Calculated properties

crystal & system & method & remark & log₁₀(k_f / s⁻¹) from the initial state, T = 100 °C & log₁₀(k_f / s⁻¹) from the initial state, T = 200 °C & log₁₀(k_f / s⁻¹) from the initial state, T = 300 °C & log₁₀(k_f / s⁻¹) from the initial state, T = 400 °C \\
\hline
amorphous SiO2 with 4.1 OH per nm² & reaction O-H* + O-Y(MeCp)2* → (O)2Y(MeCp)* + MeCpH (later ligand exchange; following O-H* + Y(MeCp)3 → O-Y(MeCp)2* + MeCpH; the grafted Y is bonded to one O and one OH of the surface), 1.45 nm² cell & transition-state theory on HSE06-D3(BJ)//r2SCAN+rVV10 with a ωB97M-V cluster correction & r2SCAN+rVV10 missed its lab check on barriers; one patch of a glass that a learned potential made; the products lie above the transition state & 1.0 & 3.3 & 4.9 & 6.0 \\